Calculated properties

compound; space group; functional; DD-r2SCANH minimum direct gap minus fundamental gap [eV]
orthorhombic silver sulfide; Cmcm, #63; DD-r²SCANH with spin-orbit coupling; 0.40